| Crystal | Symmetry | System | Theory | Remark | Result |
|---|---|---|---|---|---|
| MnCoPdNi intermetallic | Pmm2, orthorhombic | (110) facet, thickness t = 6.3 Å | DFT (PBEsol) | - | mean distance to the nearest neighbour 2.442 Å; distance between the film's outermost nuclei 4.500 Å; shortest distance between two atoms 2.368 Å |
| SrAg2 intermetallic | Imma, orthorhombic | (110) facet, thickness t = 6.0 Å | DFT (PBE) | - | density of states within about 0.2 eV of the Fermi level 0.387 states/eV per atom |
| Cd2SSe | P3m1 | As substituting for S (site 2 of 2), 25% As | SCAN | doubtful | net spin moment of the cell 0.323 μB; largest spin moment on one atom 0.155 μB |
| MnS | R-3m | neutral S vacancy, 28-atom cell | DFT (r2SCAN) | - | net spin moment of the cell 0.000 μB; largest spin moment on one atom 4.187 μB |
| InGaAlAs3 (indium gallium aluminum arsenide) | Imm2, orthorhombic | (100) facet, thickness t = 8.2 Å | DFT (LDA) | doubtful: it includes the strain energy of another functional's geometry | surface energy 0.79 J/m2 |
| ordered TiSi0.5Ge0.5 | C2/m, monoclinic | antimony on the silicon site, 1-in-7 replacement | DFT (r2SCAN) | - | density of states within about 0.4 eV of the Fermi level 0.578 states/eV per atom |
| AlTaO4 | Cmmm | Si substituting for Al, 1 in 4 | DFT (r2SCAN) | - | net spin moment of the cell 1 μB; largest spin moment on one atom 0.347 μB |
| ordered Ga0.75Al0.25As0.5P0.25Sb0.25 | Pm, monoclinic | - | PW91 | - | energy of formation -0.34 eV/atom |